HSE06 run on Sc2Ni6B (111) surface (Fm-3m, no. 225), 13.0 Å film finished: work function = 4.44 eV
PBEsol run on ordered Cd0.2Zn0.8Te (Cm, no. 8), neutral V(Zn) defect (site 4 of 4), 30-atom cell (remark: doubtful) finished: M_tot per cell = 0.426 μB, maximum spin magnetic moment on a single atom = 0.040 μB
PBEsol run on La8PdSn2, (001) film, about 13 Å thick (on the ordered crystal's own axes), with Sc for the outermost La finished: mean NN distance = 3.029 angstrom, thickness t measured between outermost atomic centres = 11.14 angstrom, shortest interatomic distance between a substituted site and the remainder of the film = 2.523 angstrom
r2SCAN run on B24AuSi7 (Cm, no. 8), close pair (remark: doubtful: the moment doesn't fit the electron count, so bands are partly filled on this k-mesh) finished: M_tot per cell = 0.962 μB, maximum spin magnetic moment on a single atom = 0.088 μB